Calculated properties

formula & symmetry & case & theory & electronic density of states near the Fermi level (within about 0.2 eV) [states/eV per atom] \\
\hline
Sn$_2$CGe & Pm, no. 6 & at 12 GPa & DFT-PBEsol & 0.370 \\